DFT results

RaGdAgTe3 [Cmcm] was studied in r²SCAN+rVV10, where its effective mass of electrons equals 0.61 m₀.
Within r²SCAN+rVV10, triclinic C₁₆H₁₈N₂O₉ [#1] is found to have an effective mass of electrons of 6.20 m₀.
Within r²SCAN+rVV10, triclinic Rb₂PuI₄Cl₂ [#2] is found to have an effective mass of electrons of 27.00 m₀.
Cs2H6TeO6Cl2 [P21/c] was studied in r²SCAN, where its effective mass of electrons equals 0.92 m₀.
Within r²SCAN, KSCN [Pbcm] is found to have an effective mass of electrons of 0.97 m₀.
tetragonal Zn₂NF [#122] was studied in r²SCAN, where its effective mass of electrons equals 0.23 m₀.
Within r²SCAN+rVV10, C15H12Br2O [Cc] is found to have an effective mass of electrons of 3.90 m₀.
triclinic NbBr₃F₆ [#2] was studied in r²SCAN+rVV10, where its effective mass of electrons equals 4.10 m₀.
monoclinic CeCrF₅ [#15] was studied in r²SCAN+U, where its effective mass of electrons equals 14.00 m₀.
Within r²SCAN, alpha-MgAgSb is found to have an effective mass of electrons of 0.40 m₀.
triclinic C₂₈H₂₄O₄S₄ [#2] was studied in r²SCAN+rVV10, where its effective mass of electrons equals 5.80 m₀.
triclinic C₁₂H₁₀Cl₂HgN₂O₄ [#2] was studied in r²SCAN+rVV10, where its effective mass of electrons equals 5.80 m₀.
Within r²SCAN, orthorhombic LaPtO₃ [#57] is found to have an effective mass of electrons of 2.70 m₀.
hexagonal PrTbH₂Br₄ [#187] was studied in r²SCAN+rVV10, where its effective mass of electrons equals 2.90 m₀.
rhombohedral Sr₃GeN₃ [#148] was studied in r²SCAN, where its effective mass of electrons equals 0.96 m₀.
monoclinic Na₂LaNdSe₄ [#10] was studied in r²SCAN+rVV10, where its effective mass of electrons equals 0.58 m₀.
Within r²SCAN+rVV10, HgCdSe2 [P-4m2] is found to have an effective mass of electrons of 0.03 m₀.
hexagonal LaTeF [#187] was studied in r²SCAN, where its effective mass of electrons equals 0.34 m₀.
trigonal KMnFeCl₆ [#149] was studied in r²SCAN+U+rVV10, where its effective mass of electrons equals 27.00 m₀.
Within r²SCAN, AgScSi2O6 [C2/c] is found to have an effective mass of electrons of 0.51 m₀.
tetragonal Rb₂SrYbAs₂ [#115] was studied in r²SCAN+rVV10, where its effective mass of electrons equals 0.59 m₀.
Within r²SCAN+rVV10, triclinic RbPH [#1] is found to have an effective mass of electrons of 0.54 m₀.
monoclinic CuMg₂V₂O₈ [#14] was studied in r²SCAN, where its effective mass of electrons equals 4.00 m₀.
monoclinic K₂LaAcO₄ [#10] was studied in r²SCAN, where its effective mass of electrons equals 0.63 m₀.